Computed values

SrMgZn₃O₅ in Cm, No. 8 by MACE-MPA-0 (machine-learned potential) → largest normal-mode wavenumber at the simulation cell's Brillouin-zone center 532.6 cm-1
Ba₂PbZr₃O₉ in C2, No. 5 by SevenNet-l3i5 (machine-learned potential) → largest normal-mode wavenumber at the simulation cell's Brillouin-zone center 764.8 cm-1, mixing energy relative to PbZrO₃ and BaZrO₃ in the Amm2 structure 5.184 meV per atom
MgZn₅Ge₃O₁₂ in P1, No. 1 by r²SCAN → largest normal-mode wavenumber at the simulation cell's Brillouin-zone center 809.7 cm-1, mixing energy relative to Zn₂GeO₄ and Mg₂GeO₄ in the R3̄ structure -0.876 meV per atom
BaCu2InSeS3 in Cm by MACE-MPA-0 (machine-learned potential) → largest normal-mode wavenumber at the simulation cell's Brillouin-zone center 304.6 cm-1, mixing energy relative to BaCu₂InS₄ and BaCu₂InSe₄ in the I4̄2m structure -1.960 meV per atom
Hf₂TaNbCr₂N₆ in C2, No. 5 by MACE-MPA-0 (machine-learned potential) → largest normal-mode wavenumber at the simulation cell's Brillouin-zone center 560.1 cm-1, mixing energy relative to HfNbCrN₃ and HfTaCrN₃ in the C2/m structure 2.075 meV per atom
Y₂NbVSe₈ in I4̄, No. 82 by PET-OMAD-S (machine-learned potential) → largest normal-mode wavenumber at the simulation cell's Brillouin-zone center 333.9 cm-1
Zn₂PCl in I4̄2d, No. 122 by SevenNet-0 (machine-learned potential) → largest normal-mode wavenumber at the simulation cell's Brillouin-zone center 334.4 cm-1
CdHg₁₁S₁₂ in Pm, No. 6 by MACE-MPA-0+D3(BJ) (machine-learned potential) → largest normal-mode wavenumber at the simulation cell's Brillouin-zone center 275.6 cm-1, mixing energy relative to CdS and HgS in the R3m structure 0.640 meV per atom
K₂I₃Br in C2/m, No. 12 by MACE-MPA-0 (machine-learned potential) → largest normal-mode wavenumber at the simulation cell's Brillouin-zone center 169.9 cm-1, mixing energy relative to KBr₂ and KI₂ in the C2/m structure 54.55 meV per atom
ZnCdTaN₃ in C2/m, No. 12 by GGA-PBEsol → largest normal-mode wavenumber at the simulation cell's Brillouin-zone center 673.9 cm-1
Ca₂Mg₁₀AlIn₂Ga in C2, No. 5 by GGA-PBEsol → largest normal-mode wavenumber at the simulation cell's Brillouin-zone center 281.5 cm-1
Cr₂Cu₂SbS₆ in C2/m, No. 12 by MACE-MPA-0 (machine-learned potential) → largest normal-mode wavenumber at the simulation cell's Brillouin-zone center 408.9 cm-1
Y₂Sc₆AlGaN₁₀ in C2, No. 5 by SevenNet-l3i5 (machine-learned potential) → largest normal-mode wavenumber at the simulation cell's Brillouin-zone center 654.4 cm-1
TaNb2W6Al3 in Immm by PET-OMAD-S (machine-learned potential) (remark: doubtful: it relaxed to a cell whose proportions differ from the given one's by over 8%) → largest normal-mode wavenumber at the simulation cell's Brillouin-zone center 333.0 cm-1, mixing energy relative to TaW₂Al and NbW₂Al in the Fm3̄m structure -1.617 meV per atom
Na₃LiO₄ in Cm, No. 8 by GGA-PBEsol → largest normal-mode wavenumber at the simulation cell's Brillouin-zone center 880.0 cm-1
Ag₄In₂SbAsSe₈ in Cm, No. 8 by PET-MAD-S 1.6 (machine-learned potential) → largest normal-mode wavenumber at the simulation cell's Brillouin-zone center 251.4 cm-1, mixing energy relative to Ag₂InSbSe₄ and Ag₂InAsSe₄ in the Aem2 structure 0.676 meV per atom
In₂Bi₂S₂SeTe₃ in Imm2, No. 44 by MACE-MPA-0 (machine-learned potential) → largest normal-mode wavenumber at the simulation cell's Brillouin-zone center 209.8 cm-1
BaSrYTaO₆ in I4̄, No. 82 by GGA-PBEsol → largest normal-mode wavenumber at the simulation cell's Brillouin-zone center 802.8 cm-1
NiPtAl₂O₈ in Pmmm, No. 47 by MACE-MPA-0 (machine-learned potential) → largest normal-mode wavenumber at the simulation cell's Brillouin-zone center 653.7 cm-1
Na₄Zn₂FeCuF₁₂ in Cm, No. 8 by SevenNet-0 (machine-learned potential) → largest normal-mode wavenumber at the simulation cell's Brillouin-zone center 419.5 cm-1
Ge in I4/mmm, No. 139 by PET-MAD-S 1.6 (machine-learned potential) → largest normal-mode wavenumber at the simulation cell's Brillouin-zone center 298.6 cm-1
WS₂O in Cmme, No. 67 by PET-OMAD-S (machine-learned potential) (remark: doubtful: it relaxed to a cell whose proportions differ from the given one's by over 8%) → largest normal-mode wavenumber at the simulation cell's Brillouin-zone center 840.2 cm-1, mixing energy relative to WO₃ and WS₃ in the P4/nmm structure -5.248 meV per atom
Sr2BiSbO2S3 in Cm by MACE-MPA-0 (machine-learned potential) → largest normal-mode wavenumber at the simulation cell's Brillouin-zone center 609.3 cm-1, mixing energy relative to Sr₂Sb₂O₂S₃ and Sr₂Bi₂O₂S₃ in the C2/m structure -2.768 meV per atom
AlGa7B16 in P6/mmm by PET-OMAD-S (machine-learned potential) → largest normal-mode wavenumber at the simulation cell's Brillouin-zone center 833.3 cm-1
InGaSeS in Ima2, No. 46 by PET-OMat-S (machine-learned potential) → largest normal-mode wavenumber at the simulation cell's Brillouin-zone center 333.1 cm-1
Ti₅Cu₂Ni in I4/mmm, No. 139 by HSE → largest normal-mode wavenumber at the simulation cell's Brillouin-zone center 251.6 cm-1
Hf₈InGa₃C₄ in Imm2, No. 44 by PET-OMat-S (machine-learned potential) → largest normal-mode wavenumber at the simulation cell's Brillouin-zone center 614.0 cm-1, mixing energy relative to Hf₂GaC and Hf₂InC in the P63/mmc structure 6.177 meV per atom
Ba₂Ni₃PdP₈ in P4̄m2, No. 115 by HSE → largest normal-mode wavenumber at the simulation cell's Brillouin-zone center 474.2 cm-1
LiH₃SO in C2/m, No. 12 by MACE-MPA-0+D3(BJ) (machine-learned potential) → largest normal-mode wavenumber at the simulation cell's Brillouin-zone center 3712 cm-1
Mg₇PbS₄Se₂Te₂ in I4mm, No. 107 by PET-OMat-S (machine-learned potential) → largest normal-mode wavenumber at the simulation cell's Brillouin-zone center 306.3 cm-1, mixing energy relative to Pb₄S₂SeTe and Mg₄S₂SeTe in the P4mm structure 47.50 meV per atom
Zr3TiSe4 in Fdd2 by PET-MAD-S 1.6 (machine-learned potential) → largest normal-mode wavenumber at the simulation cell's Brillouin-zone center 244.5 cm-1
GeSb₃ in R3̄m, No. 166 by GGA-PBEsol → largest normal-mode wavenumber at the simulation cell's Brillouin-zone center 148.9 cm-1